crystal; space group; method; energy of mixing from MgScNi4 and MgScCo4 in the F-43m structure [meV/atom]; Poisson's ratio (Hill average); longitudinal speed of sound in a polycrystal [km/s]; transverse speed of sound in a polycrystal [km/s]; elastic Debye temperature [K]
MgScCoNi3; R3m; PBEsol; 27.03; 0.283; 6.165; 3.391; 480.7